Simulation summary

Crystal; Space group; measured; Functional; Calculated E_gap [eV]
Ti₆SnSb; Amm2, no. 38; -; r2SCAN meta-GGA; 0.00
CdNiSnO₄; Imma, no. 74; -; HSE06 hybrid DFT; 2.08
K₃InPu₂O₉; P3̄m1, no. 164; -; HSE06 hybrid DFT; 2.37
Sc5SiTe4; I4/m; -; HSE06 hybrid DFT; 0.00
HgPdCl6; P-31c; -; HSE06 hybrid DFT; 2.28
V₃SnN; Cmcm, no. 63; -; r2SCAN meta-GGA; 0.00
GdPa₂O₆; Immm, no. 71; -; HSE06 hybrid DFT; 0.00
C₈H₆N₄O₈; P2₁/c, no. 14; -; r2SCAN+rVV10; 3.79
TlCdF₃; R3c, no. 161; -; HSE06 hybrid DFT; 5.15
C8F8; I41/a; C8F8 (fluorographene): optical gap 3.1 eV (fluorinated graphene paper, approximate, optical transmission); HSE06 hybrid DFT; 5.55
NiCuP; F-43m; -; HSE06 hybrid DFT; 0.00
Rb₂US₂Br₂; I4/mmm, no. 139; -; r2SCAN+rVV10; 0.72
KN2; C2/m; -; r2SCAN meta-GGA; 0.00
Si(SO4)2; C2/m; -; HSE06 hybrid DFT; 7.39
Na2TlInF6; R3; -; HSE06 hybrid DFT; 5.24
Ni₂Pt; P1̄, no. 2; -; r2SCAN meta-GGA; 0.00
TiVN₂; P4/mmm, no. 123; -; HSE06 hybrid DFT; 0.00
C₁₉H₁₄NP; P1̄, no. 2; -; HSE06 hybrid DFT; 3.68
C₁₁H₉ClN₂O₂; P1̄, no. 2; -; HSE06 hybrid DFT; 3.93
Na₅AgP₂; P6₃/mmc, no. 194; -; HSE06 hybrid DFT; 1.24
Ca₂InAlF₈; P2/m, no. 10; -; HSE06 hybrid DFT; 3.13
BaCa₂Ag₂Sn₂; R3̄m, no. 166; -; r2SCAN meta-GGA; 0.00
Ag₄ScF₇; C2/m, no. 12; -; HSE06 hybrid DFT; 2.66
UOCl₂; Pbam, no. 55; -; HSE06 hybrid DFT; 2.69
Na₂Ca₃Cl₈; C2/m, no. 12; -; HSE06 hybrid DFT; 6.86
CuZnRhO₄; Imma, no. 74; -; HSE06 hybrid DFT; 0.05
CaLa₂Ni₂; Cmmm, no. 65; -; r2SCAN meta-GGA; 0.00
Cu₃WSe₄; P4̄3m, no. 215; -; HSE06 hybrid DFT; 0.00
Sr2ScRhO6; Fm-3m; -; HSE06 hybrid DFT; 0.10
CsKAuP; P2₁/m, no. 11; -; HSE06 hybrid DFT; 1.36
La2WO6; Pmn21; -; HSE06 hybrid DFT; 4.36
BiCuSF2; Cmcm; -; HSE06 hybrid DFT; 2.82